First-principles data

melt-quenched amorphous InGaZnO4 (quench rate 270 K/ps), O atom (bonded to 3 In and 1 Zn; 3.25 Å from the defect) at an O vacancy (charge +2; the missing O was bonded to 1 In, 1 Ga and 1 Zn; nearest metals Ga at 1.7 Å, Zn at 2.4 Å, In at 2.9 Å, Zn at 3.1 Å and In at 3.6 Å) by HSE06 on r2SCAN geometries (remark: such values missed their lab check; a learned potential made the glass; the structure isn't a minimum in HSE06; the sign means little, as η is near 1) -> quadrupole coupling C_Q of ¹⁷O 3.95 MHz